O5Pr2S2Sn2 (I4/mmm)
functional: r²SCAN
formation energy: -2.34 eV per atom

cesium hexabromotungstate(V) (R-3m), +4.5% biaxial strain in the (0001) plane
functional: HSE
calculated energy band gap: 0.00 eV